Calculated properties

Calculations on MgCoTi(PO4)3 in #161 with r²SCAN+U yield an atomic volume of 11.9 A^3/atom.
With r²SCAN+U, we obtain for NaMnGe2O6 in C2/c an atomic volume of 11.6 A^3/atom.